{"formula": "Mn3B2", "sg": "P4/mbm", "xc": "DFT-HSE06", "magnetization M [Bohr magnetons per atom]": 1.46}
{"formula": "Ga4CuCo5", "sg": "P4/mmm", "case": "(110) face, film thickness 8.0 Å", "xc": "HSEsol", "magnetization M [Bohr magnetons per atom]": 0.83}
{"formula": "CrFrSe2", "sg": "R-3m", "case": "(11-20) face, film thickness 5.8 Å", "xc": "HISS", "magnetization M [Bohr magnetons per atom]": 0.75}
{"formula": "PdCo4Hf5", "sg": "P4/mmm", "case": "(101) face, film thickness 9.2 Å", "xc": "DFT-HSE06", "magnetization M [Bohr magnetons per atom]": 0.48}
{"formula": "FeRbO6I", "sg": "P312", "case": "(11-20) face, film thickness 5.0 Å", "xc": "DFT-PBEsol", "magnetization M [Bohr magnetons per atom]": 0.44}
{"formula": "Ga3InCo8Fe4", "sg": "Pm-3m", "xc": "DFT-r2SCAN", "magnetization M [Bohr magnetons per atom]": 1.31}
{"formula": "Mn3Ba2As2O2", "sg": "I4/mmm", "xc": "DFT-HSE06", "remark": "not the ground state", "magnetization M [Bohr magnetons per atom]": 1.44}
{"formula": "Ni5PtCo", "sg": "R3m", "case": "(11-20) face, film thickness 6.4 Å", "xc": "DFT (LDA)", "magnetization M [Bohr magnetons per atom]": 0.78}
{"formula": "CuNi4Co", "sg": "P4/mmm", "case": "(101) face, film thickness 4.8 Å", "xc": "DFT-PBEsol", "remark": "doubtful", "magnetization M [Bohr magnetons per atom]": 0.76}
{"formula": "U2BiN2", "sg": "I4/mmm", "xc": "DFT-PBEsol", "magnetization M [Bohr magnetons per atom]": 0.60}
{"formula": "CrSc2F8", "sg": "C2/m", "xc": "r2SCAN+SOC", "magnetization M [Bohr magnetons per atom]": 0.36}
{"formula": "CrTe2I", "sg": "C2/m", "case": "two-dimensional crystal, layer count 2", "xc": "DFT (LDA)", "magnetization M [Bohr magnetons per atom]": 0.75}
{"formula": "Nb2MnFe2Al", "sg": "Cmcm", "xc": "optB88-vdW", "magnetization M [Bohr magnetons per atom]": 0.65}
{"formula": "Ag2EuSi2", "sg": "Fmmm", "xc": "PBEsol+SOC", "magnetization M [Bohr magnetons per atom]": 1.34}
{"formula": "Cu2PuSi2", "sg": "I4/mmm", "case": "(100) face, film thickness 5.9 Å", "xc": "DFT-r2SCAN", "remark": "not the ground state", "magnetization M [Bohr magnetons per atom]": 1.13}
{"formula": "PdPt2Fe3", "sg": "P2/m", "case": "(001) face, film thickness 19.6 Å", "xc": "DFT-PBEsol", "magnetization M [Bohr magnetons per atom]": 1.64}
{"formula": "SrLaNiO4", "sg": "I4mm", "case": "(100) surface, 5.7 Å film", "xc": "DFT-PBEsol", "magnetization M [Bohr magnetons per atom]": 0.13}
{"formula": "Hf3ZrFe4", "sg": "P4/mmm", "case": "(110) surface, 8.8 Å film", "xc": "DFT-r2SCAN", "magnetization M [Bohr magnetons per atom]": 0.45}
{"formula": "rock-salt NpAs", "case": "(001) face, film thickness 14.3 Å", "xc": "DFT-PBEsol", "magnetization M [Bohr magnetons per atom]": 1.91}
{"formula": "VAu2BaSe4", "sg": "I222", "xc": "DFT-PBEsol", "magnetization M [Bohr magnetons per atom]": 0.13}
{"formula": "CoIr2Ru", "sg": "P4/mmm", "xc": "optPBE-vdW", "remark": "doubtful", "magnetization M [Bohr magnetons per atom]": 0.28}
{"formula": "CrLiCs2Br6", "sg": "P-3m1", "xc": "mBEEF", "magnetization M [Bohr magnetons per atom]": 0.30}
{"formula": "GaPtCoMn", "case": "(110)-oriented slab, ~8 Å thick, outermost Co replaced by Ir", "xc": "DFT (LDA)", "magnetization M [Bohr magnetons per atom]": 1.07}
{"formula": "FeCo2Ni2", "sg": "R3m", "case": "(11-20) surface, 6.1 Å film", "xc": "DFT-r2SCAN", "magnetization M [Bohr magnetons per atom]": 1.67}